DFT results

formula, symmetry, theory, transverse speed of sound in a polycrystal [km/s], elastic Debye temperature [K]
PbSnNaKBr6, "R3, rhombohedral", GGA-PBEsol, 1.095, 112.8
AlAg2BTeSe3, "P1, triclinic", r²SCAN, 1.847, 217.0
Zn7S3Te4, "Imm2, orthorhombic", GGA-PBEsol, 2.282, 263.4
BiSbIn2S6, "Pm, monoclinic", GGA-PBEsol, 1.655, 188.4
Gd2BaO3, "C2/m, monoclinic", GGA-PBEsol, 2.899, 381.1
Cd2HgSTe2, "Cm, monoclinic", r²SCAN, 1.548, 163.6
IrRuSrO6, "P312, trigonal", GGA-PBEsol, 2.401, 335.7
LiNa3Rb2H6, "C2, monoclinic", GGA-PBEsol, 2.492, 320.6
Ga4Pb3CaO10, "P1, triclinic", MACE-MPA-0+D3(BJ) (machine-learned potential), 2.395, 335.3
V2BC, "Amm2, orthorhombic", GGA-PBEsol, 6.085, 984.1
GaAl2BN4, I-42m, GGA-PBEsol, 5.902, 924.4
Al4W2Nb3Ti3, "I4/mmm, tetragonal", MACE-MPA-0 (machine-learned potential), 2.816, 369.3
Rb3ScAl2Sb3H3, R3, GGA-PBEsol, 1.756, 193.4
V2GaInO8, "C2/m, monoclinic", GGA-PBEsol, 3.279, 467.9
Zr2CaSO8, "Cmmm, orthorhombic", GGA-PBEsol, 4.422, 654.3
Sn2Ag4Se3STe2, "P1, triclinic", SevenNet-0+D3(BJ) (machine-learned potential), 0.912, 101.2
PdAgO2, "Pmmm, orthorhombic", GGA-PBEsol, 1.683, 239.8
Ir6ZrHf2Sc3, "C2/m, monoclinic", PET-MAD-S 1.6 (machine-learned potential), 2.070, 268.2
In3P2As, "Pmm2, orthorhombic", GGA-PBEsol, 2.445, 273.3
NbTa3Cu4O12, "C2, monoclinic", MACE-MPA-0 (machine-learned potential), 1.992, 271.5
RuIrW2, "Cmmm, orthorhombic", r²SCAN, 3.010, 406.5
Zn3HgSeS3, "Pmm2, orthorhombic", GGA-PBEsol, 2.222, 267.2
Fe3CoPd2, P4/mmm, GGA-PBEsol, 2.929, 420.9
LaInSe3, Pnma, GGA-PBEsol, 1.814, 205.1
SnBaLi2Te2Se2, "Fmm2, orthorhombic", GGA-PBEsol, 1.687, 182.3
MoCa2SeO8, "I-4, tetragonal", r²SCAN, 3.223, 458.4
Ir3CoGe4, "Pm, monoclinic", PET-OMat-S (machine-learned potential), 2.334, 312.5
PdCaBaO4, "P2/m, monoclinic", vdW-DF3-opt1, 2.972, 387.8
Cd4MgSe3S2, "C2, monoclinic", PET-OMAD-S+D3(BJ) (machine-learned potential), 1.657, 189.6
AlSc2F9, "P-3m1, trigonal", GGA-PBEsol, 4.284, 582.0
Zn4YLa3Ca4, "Cm, monoclinic", SevenNet-0 (machine-learned potential), 1.671, 180.0
Sn4Ga2Pt2SrBa, "Amm2, orthorhombic", PET-OMat-S (machine-learned potential), 1.767, 200.2